[DFT (r2SCAN)] tetragonal Rh3AgZn4 (P4/mmm, No. 123): K0 = 161 GPa